Simulation summary

[DFT-LDA] HgSrF4 (P4/mmm, no. 123) (remark: doubtful: the cell and its end members may not have kept one structure): mixing energy relative to SrF2 and HgF2 in the Fm-3m structure = -0.270 meV atom⁻¹